crystal & symmetry & system & functional & result \\
\hline
tetragonal AuHf3 & P4/mmm & - & WC & mean density of states in a window of roughly ±0.4 eV centred on E_F 0.855 states/eV per atom \\
trigonal CdMnSe2 & P-3m1 & superlattice with a 1 + 1 repeat & DFT (LDA) & calculated energy band gap 0.00 eV \\